La<sub>6</sub>Ir<sub>3</sub>O (space group Cmc2<sub>1</sub>) by DFT (r2SCAN) → La 5d contribution to N(E<sub>F</sub>) in states per eV per La atom 0.75, La 4f contribution to N(E<sub>F</sub>) in states per eV per La atom 0.065, Ir 5d contribution to N(E<sub>F</sub>) in states per eV per Ir atom 0.17, O 2p contribution to N(E<sub>F</sub>) in states per eV per O atom 0.041
TaNbRu (space group P3m1) by DFT (r2SCAN) → Ta 5d contribution to N(E<sub>F</sub>) in states per eV per Ta atom 0.25, Nb 4d contribution to N(E<sub>F</sub>) in states per eV per Nb atom 0.40, Ru 4d contribution to N(E<sub>F</sub>) in states per eV per Ru atom 0.24
Y<sub>3</sub>Pt<sub>7</sub>Ga<sub>4</sub> (space group C2/m) by DFT (r2SCAN) → Y 4d contribution to N(E<sub>F</sub>) in states per eV per Y atom 0.51, Pt 5d contribution to N(E<sub>F</sub>) in states per eV per Pt atom 0.22, Ga 4s contribution to N(E<sub>F</sub>) in states per eV per Ga atom 0.033, Ga 4p contribution to N(E<sub>F</sub>) in states per eV per Ga atom 0.38
Ag6ThBr12 (space group R-3, No. 148) by r2SCAN+rVV10 → Ag 4d contribution to N(E<sub>F</sub>) in states per eV per Ag atom 0.31, Th 6d contribution to N(E<sub>F</sub>) in states per eV per Th atom 0.031, Th 5f contribution to N(E<sub>F</sub>) in states per eV per Th atom 0.025, Br 4p contribution to N(E<sub>F</sub>) in states per eV per Br atom 0.28
CaAg<sub>2</sub>Bi<sub>2</sub> (space group Cmcm) by r2SCAN+rVV10 → Ca 3d contribution to N(E<sub>F</sub>) in states per eV per Ca atom 0.33, Ag 4d contribution to N(E<sub>F</sub>) in states per eV per Ag atom 0.075, Bi 6s contribution to N(E<sub>F</sub>) in states per eV per Bi atom 0.022, Bi 6p contribution to N(E<sub>F</sub>) in states per eV per Bi atom 0.70
Ba8SrAg2 (space group C2/m) by DFT (r2SCAN) → Ba 5d contribution to N(E<sub>F</sub>) in states per eV per Ba atom 0.96, Sr 4d contribution to N(E<sub>F</sub>) in states per eV per Sr atom 1.10, Ag 4d contribution to N(E<sub>F</sub>) in states per eV per Ag atom 0.024
Y<sub>4</sub>InSi (space group P2<sub>1</sub>/m) by DFT (r2SCAN) → Y 4d contribution to N(E<sub>F</sub>) in states per eV per Y atom 0.71, In 5s contribution to N(E<sub>F</sub>) in states per eV per In atom 0.020, In 5p contribution to N(E<sub>F</sub>) in states per eV per In atom 0.24, Si 3p contribution to N(E<sub>F</sub>) in states per eV per Si atom 0.11
LaInGe (space group P3m1) by DFT (r2SCAN) → La 5d contribution to N(E<sub>F</sub>) in states per eV per La atom 0.19, La 4f contribution to N(E<sub>F</sub>) in states per eV per La atom 0.058, In 5s contribution to N(E<sub>F</sub>) in states per eV per In atom 0.023, In 5p contribution to N(E<sub>F</sub>) in states per eV per In atom 0.043, Ge 4s contribution to N(E<sub>F</sub>) in states per eV per Ge atom 0.009, Ge 4p contribution to N(E<sub>F</sub>) in states per eV per Ge atom 0.10
Nb<sub>2</sub>FeCo<sub>9</sub> (space group P4/mmm) by DFT (r2SCAN) → Nb 4d contribution to N(E<sub>F</sub>) in states per eV per Nb atom 0.16, Fe 3d contribution to N(E<sub>F</sub>) in states per eV per Fe atom 0.25, Co 3d contribution to N(E<sub>F</sub>) in states per eV per Co atom 0.49
Ca3Cu3Zn (space group C2/m) by DFT (r2SCAN) → Ca 3d contribution to N(E<sub>F</sub>) in states per eV per Ca atom 0.48, Cu 3d contribution to N(E<sub>F</sub>) in states per eV per Cu atom 0.058, Zn 3d contribution to N(E<sub>F</sub>) in states per eV per Zn atom 0.006
CuPt<sub>3</sub>O<sub>8</sub> (space group R-3m) by r2SCAN+U+rVV10 → Cu 3d contribution to N(E<sub>F</sub>) in states per eV per Cu atom 0.006, Pt 5d contribution to N(E<sub>F</sub>) in states per eV per Pt atom 0.015, O 2p contribution to N(E<sub>F</sub>) in states per eV per O atom 0.008
CrMnNi<sub>14</sub> (space group P4/mmm) by DFT (r2SCAN) → Cr 3d contribution to N(E<sub>F</sub>) in states per eV per Cr atom 2.20, Mn 3d contribution to N(E<sub>F</sub>) in states per eV per Mn atom 0.30, Ni 3d contribution to N(E<sub>F</sub>) in states per eV per Ni atom 1.18